Simulation summary

crystal & symmetry & method & bulk modulus [GPa] \\
\hline
ZnP4 & P21/c, no. 14 & SevenNet-l3i5 (machine-learned potential) & 63 \\
GaScSi2O7 & C2, no. 5 & DFT (PBE) & 160 \\
AlTa3C & Pm-3m, no. 221 & SevenNet-l3i5 (machine-learned potential) & 246 \\
Cd3HgSe2Te2 & Pmm2 & DFT (LDA) & 51 \\
delafossite AgInO2 & R-3m & r2SCAN+rVV10 & 131 \\
Ga2InN3 & P63mc, no. 186 & SevenNet-l3i5+D3(BJ) (machine-learned potential) & 155 \\
InGaO3 & R32 & DFT (r2SCAN) & 202 \\
CaZnCl4 & P2/m & SevenNet-0+D3(BJ) (machine-learned potential) & 21 \\